{"compound": "CHNH* decomposition to CNH* + H* on the Si termination of C49-TiSi2(021) in the a < c < b cell setting", "method": "harmonic transition-state theory on RPBE//rev-vdW-DF2", "base-10 logarithm of the forward reaction rate constant in s⁻¹ at 200 °C": 4.9, "base-10 logarithm of the forward reaction rate constant in s⁻¹ at 300 °C": 6.2, "base-10 logarithm of the forward reaction rate constant in s⁻¹ at 400 °C": 7.2, "log10 of the reverse rate constant in s⁻¹ at 300 °C, per site at unit coverages": 9.4}
{"compound": "atomic F adsorbed on fluorinated wurtzite ZnO(0001), with 5.6 bridging F per nm²", "system": "areal density of adsorbates: 0.92 nm⁻²", "method": "r2SCAN+rVV10", "remark": "the program warned about an electronic state; a self-trapped state could be lower; the gap nearly closes, so it's sensitive to the cell and method; the slab has an unscreened polarization field", "Q_Bader(adsorbate), net [e]": -0.77, "VL shift upon adsorption [eV]": 0.43, "absolute net spin population of the adsorbate from Hirshfeld analysis [μ_B]": 0.00}
{"compound": "α-cristobalite SiO2(101) with 4.9 single silanols per nm²", "system": "band of the Zr-Cl stretch of Cl bonded to Zr (mixed with the skeletal bend at Hf bonded to five O; one mode per cell) at the reacting site after the step Hf-O-H* + ZrCl4 → Hf-O-ZrCl3* + HCl (earlier: HfCl4 binds at O-H and loses Cl as HCl, then H2O replaces the grafted group's Cl with OH, releasing HCl (three times)), 1.6 nm² cell", "method": "rev-vdW-DF2", "remark": "such values missed their lab check in r2SCAN+rVV10; the product may have lower forms; less sure, as it couples to atoms that were held", "harmonic frequency [cm⁻¹]": 300}
{"compound": "dissociative electron capture by gaseous MnH2 to give MnH⁻ and atomic hydrogen", "method": "B2GP-PLYP-D3(BJ)//ωB97X-D3(BJ)", "remark": "not checked against measurements", "thermochemical reaction threshold ΔE(0 K) [eV]": 2.22}
{"compound": "cubic AlSb", "space_group": "F-43m", "system": "shear displacement of 1/2[1-10] across the (111) slip plane, shuffle plane, p-type with a carrier density of 10×10²⁰ cm⁻³", "method": "LDA on r2SCAN geometries", "remark": "not checked against measurements", "unstable stacking energy, atoms relaxed only perpendicular to the fault plane [mJ/m²]": 780}
{"compound": "normal Si–Si bond close to the interface between a nitrided SiO2 film and a (001)-oriented Si substrate", "system": "1.2 Å into the Si from interface 1, total charge 0, reaction: Si-Si + H2 → Si-H + H-Si", "method": "RPBE", "remark": "one path at one site in one model; not checked against measurements", "energy change from the isolated neutral site and gaseous H2 to the initial state [eV]": 0.31, "relative energy of the transition state (zero: separated neutral site and H2 gas molecule) [eV]": 2.46, "final-state energy relative to the isolated neutral site and gas-phase H2 [eV]": 1.42}
{"compound": "reaction SiF2(OSiH3)2 + NH3 → SiF2(NH2)(OSiH3) + SiH3(OH) in aqueous solution", "system": "pure water as a continuum only, non-dissociated solutes at 1 mol/L", "method": "DLPNO-CCSD(T)/CBS//B3LYP-D4 plus ωB97M-V/SMD solvation", "remark": "checked against only a few measurements", "Gibbs free energy of reaction at 25 °C [kJ mol⁻¹]": 44.4}
{"compound": "SiC", "space_group": "P63mc", "system": "O on C's site at the C core of the basal 30° Shockley partial, 4H polytype, Burgers vector 1/3⟨1-100⟩, line along ⟨11-20⟩, glide plane (0001), core structure: glide set, with its core atoms paired along the line, one defect per 12.3 Å of line", "method": "HSE06 on r2SCAN geometries", "remark": "not checked against measurements", "equilibrium charge state q at the dislocation core for EF = E_VBM + Eg/2 [e]": 0.00, "most stable charge state in the bulk with the Fermi level at mid-gap [e]": 2, "+1/0 charge-state transition energy at the dislocation core, referenced to the bulk valence band edge [eV]": 1.33, "Fermi level above the bulk VBM at which the defect in the bulk changes between charge states +2 and +1 [eV]": 2.12, "Fermi level above the bulk VBM at which the defect in the bulk changes between charge states +1 and 0 [eV]": 2.33}
{"compound": "gas-phase dissociative electron attachment e⁻ + Zr(NEtMe) → Zr⁻ + NEtMe", "method": "r2SCAN-D4//ωB97X-D3(BJ)", "remark": "not checked against measurements; a ground state's spin is unsure; an atom's spin-orbit lowering may be too small", "thermochemical reaction threshold ΔE(0 K) [eV]": 2.71}
{"compound": "zinc-blende SiGe", "system": "interstitial carbon, an ordered alloy, charge -1, spin 1/2, about Cs symmetry, nucleus: Si with 1 C at 1.78 Å and 3 Ge at 2.37 to 2.49 Å, 3.07 Å from the atom with the most spin", "method": "DD-PBE0 on HSE06 geometries", "remark": "the isotropic part lacks core polarization", "Fermi-contact hyperfine coupling a for silicon-29 [MHz]": -70.5, "²⁹Si dipolar hyperfine coupling T (A∥ = a_iso + 2T) [MHz]": -1.10}
{"compound": "orthorhombic Si2N2O", "space_group": "Cmc2_1", "system": "vacancy–vacancy complex (V(O)–V(Si)), charge -1, spin 1/2, about C1 symmetry, nucleus: N with 2 Si at 1.63 Å, 3.05 Å from the atom with the most spin", "method": "DFT-HSE06", "¹⁴N isotropic hyperfine coupling constant [MHz]": 10.6, "¹⁴N anisotropic hyperfine constant b (A∥ = a + 2b) [MHz]": 1.99, "Voronoi atomic spin population ρ [electrons]": 0.039, "s-orbital spin population in the atom's PAW sphere [electrons]": 0.004, "p contribution to the site's PAW-sphere spin magnetisation [electrons]": 0.026}
{"compound": "the gas-phase dissociation SH(OMe)⁺ → SH + OCH3⁺ (rearranged)", "method": "ωB97M-V//ωB97X-D3(BJ)", "remark": "not checked against measurements", "fragmentation energy at 0 K [eV]": 0.88}
{"compound": "the reaction Ti(NH2)Br* → TiBr* + NH2* on N/Ti-terminated TiN(100)", "method": "r2SCAN+rVV10//rev-vdW-DF2", "remark": "the same calculation in rev-vdW-DF2 missed its lab check", "activation barrier relative to the adsorbed reactant [eV]": 2.04}
{"compound": "amorphous InGaZnO4 (cooled at 270 K/ps)", "system": "O atom (bonded to 4 Zn; 3.07 Å from the defect) at interstitial H (charge -1; as H on metal; nearest metals Zn at 1.6 Å, Zn at 2.0 Å, In at 2.7 Å, Ga at 2.8 Å and Zn at 3.1 Å)", "method": "DFT-r2SCAN", "remark": "such values missed their lab check; a learned potential made the glass; usually not the lowest form at this charge; includes a lasting rearrangement of the glass", "¹⁷O C_Q [MHz]": -2.64, "asymmetry parameter η of the electric field gradient tensor": 0.58}
{"compound": "Rh(111) under a methylated silica monolayer that faces it with 4 hydroxyl groups per Si8O12 cell", "system": "a model of a low-k dielectric", "method": "RPBE+D4", "remark": "not checked against measurements; an idealized interface; its dispersion energy is unsure", "work of adhesion of the interface [J/m2]": 0.47}
{"compound": "Mo-site Ag in amorphous MoN", "system": "mean across local environments, one per site", "method": "RPBE on r2SCAN geometries", "remark": "not checked against measurements; a learned potential made the glass; other atoms move most in some hops; some hops end in hardly any well; only 2 sites gave a value; sites were chosen for an easy hop of the host's atom", "Em (hop into adjacent Mo vacancy) [eV]": 0.36}
{"compound": "bare, unpassivated (0001) surface of the α polymorph of Al2O3", "system": "Cl atom (bonded to Al of the surface) of reacted HCl (split into Cl (on Al) and H (on O)), adsorbed at an areal density of 0.73/nm²", "method": "PBEsol ΔSCF on r2SCAN+rVV10 geometries", "remark": "not checked against measurements; other products may be lower", "Cl 2p3/2 binding energy minus that of Cl bonded to H in gaseous HCl [eV]": -3.69}
{"compound": "gas-phase proton-transfer reaction TaCl5 + N2H4 → Ta(NH2NH)Cl4 + HCl", "method": "ωB97X-D3(BJ)", "TS entropy at 298 K and 1 bar relative to separated reactants (singlet pathway, step 2 of 2) [J/(mol K)]": -169.7, "change in zero-point energy from the free reactants to the transition state of step 2 of 2 on the singlet surface [kJ mol⁻¹]": -2.2}
{"compound": "interstitial H in amorphous Ga-Zn oxide (Ga:Zn = 1:1)", "system": "162-atom sample no. 2, Fermi level at the conduction band minimum, against ½H2", "method": "HSE06 (relaxed in HSE06)", "remark": "a learned potential made the glass; the activation energy is too high, to judge by measurements", "combined formation (lowest) and long-range migration energy, E_f + Eb, in the +1 charge state [eV]": 0.92}
{"compound": "gaseous Y(iPr-fmd)", "system": "name: (N,N'-diisopropylformamidinato)yttrium", "method": "ωB97M-V//ωB97X-D3(BJ)", "cation relaxation energy (E_relaxed − E_neutral geometry) [eV]": -0.12}
{"compound": "orthorhombic PtBi2", "system": "relaxed using the r2SCAN functional, a the shortest axis and c the longest", "method": "r2SCAN + Boltzmann transport with a constant relaxation time", "remark": "this method missed its lab check on Hall coefficients for a constant mean free path; without dispersion, so weakly bound layers or chains may lie too far apart", "295 K ordinary Hall coeff. (low field, B along a, − for electrons, + for holes) [×10⁻¹⁰ m³/C]": -10.5, "ordinary low-field Hall coefficient RH for B ∥ b at 295 K (negative for electrons) [×10⁻¹⁰ m³/C]": -18.9, "ordinary Hall coefficient R0 in the low-field limit (T = 295 K, H ∥ c, negative for electrons) [×10⁻¹⁰ m³/C]": -10.3, "ordinary RH at 295 K (low-field limit, directional average, negative if electron-like) [×10⁻¹⁰ m³/C]": -13.2}
{"compound": "rock salt-type AlN:Sc (4.17% of cations)", "system": "zero stress, one Al46Sc2N48 special quasirandom structure (SQS)", "method": "r2SCAN+rVV10", "Bader charge of Al (average) [e]": 2.54, "Bader charge of Sc (average) [e]": 1.90, "Bader charge of N (average) [e]": -2.52}
{"compound": "dissociative electron capture by gaseous SeO(OH)2 to give Se(OH)2⁻ and atomic oxygen", "method": "r2SCAN-D4//ωB97X-D3(BJ)", "remark": "not checked against measurements", "thermochemical reaction threshold ΔE(0 K) [eV]": 3.42}
{"compound": "adsorbed HF on a bare α-MoO3 (010) surface", "system": "molecular adsorption, coverage 0.77 nm⁻²", "method": "r2SCAN+rVV10", "remark": "not checked against measurements", "adsorption energy, defined as E(adsorbate/surface) − E(surface) − E(free adsorbate) [eV]": -0.30}